Computed values

Crystal	Symmetry	Case	Theory	Remark	Result
CdZrNi2In	Cmmm	+1% uniaxial strain along [001]	DFT (PBEsol)	-	longest distance from Cd to its first shell of neighbours 2.730 Å
ZnAs (zinc monoarsenide)	#61	under uniaxial strain of -1.2% in the [010] direction	DFT (PBE)	-	longest distance from As to its first shell of neighbours 2.717 Å; mean transverse strain 0.334 %
C2SiTi	#156	-	HSE06 hybrid DFT	-	calculated smallest direct gap 2.229 eV
In3Ga2AsN6	P3m1	-	PET-OMAD-S (machine-learned potential)	without LO-TO splitting	top optical phonon 670 cm⁻¹